With BLYP, we obtain for Co2NbSi2 (space group I4/mmm, tetragonal) (+0.8% biaxial strain in the (100) plane) a density of electronic states g(E) within roughly 0.2 eV on either side of the Fermi level of 0.501 states/eV per atom.
With PBE0, we obtain for BiSbSSe2 (space group P3m1, trigonal) a calculated lowest direct band-gap energy E_dir of 1.180 eV.
With PET-OMat-S (machine-learned potential), we obtain for BeCd4Se3Te2 (space group Imm2, orthorhombic) (remark: without LO-TO splitting) a highest Γ-point phonon frequency of 426 cm^-1.
With HSE06 hybrid DFT, we obtain for Cd3SbCl3 (space group Pm, monoclinic) a mass density of 3.737 g cm⁻³, a mean distance to the closest neighbouring atom of 2.594 angstrom, a unit cell dimension a of 7.373 angstrom, a length of lattice vector b of 4.650 angstrom, a length of lattice vector c of 7.375 angstrom and a β angle of the conventional unit cell of 96.49 °.
Calculations on In4BSb5 (space group R3m, rhombohedral) with HISS yield a mean atomic volume of 31 Å^3/atom.
Calculations on Pb5S2Se2Te (space group R3m, rhombohedral) (-1% uniaxial strain along [0001]) with DFT (PBEsol) (remark: without LO-TO splitting) yield a highest Γ-point phonon frequency of 218 cm^-1.
Calculations on Hg4S3Te (space group Amm2, orthorhombic) with SevenNet-l3i5+D3(BJ) (machine-learned potential) yield a ΔHf of -0.2 eV per atom.
With r2SCAN meta-GGA, we obtain for Au3SF2 (space group Immm, orthorhombic) a density of electronic states g(E) within roughly 0.4 eV on either side of the Fermi level of 0.205 states/eV per atom and a maximum phonon frequency at Γ (simulation cell) of 352.9 cm^-1.